Computed values

compound; symmetry; system; functional; remark; result
Bi2InSbTe6; -; sheet; HSE06@PBE; doubtful; E_vac − E_VBM 5.49 eV
As6In7Sb; I-4m2; -; PET-OMAD-S+D3(BJ) (machine-learned potential); -; ΔH_f -0.10 eV/atom
Hg2As3I; C2/c; (001) surface, 4.2 Å film; HSE; -; calculated E_g 1.97 eV
La3Ag4Sn4; C2/m; Y substituting for La (6-fold site), 1 in 9; MACE-MPA-0 (machine-learned potential); -; substitutional energy 0.44 eV
GaSb; I-4m2; (100) surface, 13.9 Å film; PET-MAD-S 1.6 (machine-learned potential); -; surface energy 0.44 J m⁻²
CoMoTa2; Fm-3m; -; MACE-MPA-0 (machine-learned potential); -; "aggregate compressional wave velocity V_P 5.137 km/s; transverse sound velocity v_t of the polycrystalline aggregate 2.567 km/s; Debye temperature (elastic) 343.6 K"
MoGeC2; P3m1; (11-20) surface, 6.4 Å film; r²SCAN; doubtful: the gap is so narrow that the bands may be crossed or inverted; calculated direct band gap 0.102 eV
MoSeTe3Ti; P3m1; neutral selenium vacancy, relative to the pure elements, supercell of 24 atoms; SCAN; doubtful: it includes the strain energy of another functional's geometry; formation energy 1.80 eV
MgCdZn2S4; Cm; (010) surface, 3.9 Å film; HSE; -; calculated direct band gap 4.074 eV
CGeSi2; P3m1; phosphorus incorporated on the germanium sublattice, x_P = 11.1%; GGA-PBEsol; -; "a-axis lattice constant 3.417 Å; lattice parameter c 5.922 Å; average distance from the dopant site to its 4 nearest neighbors 2.247 Å; relative change in volume per atom -0.796 %"
FeMoSi2; P21; (100) surface, 9.3 Å film; GGA-PBEsol; -; "near-Fermi-level density of states (DOS, window half-width ≈ 0.2 eV) 0.842 states/eV per atom; spin polarization near the Fermi level 0.18 %; maximum local spin moment 1.494 μ_B"
Mo4W3 (110) surface; C2/m; t_film = 8.6 Å; r²SCAN; doubtful: it includes the strain energy of another functional's geometry; surface energy 3.40 J m⁻²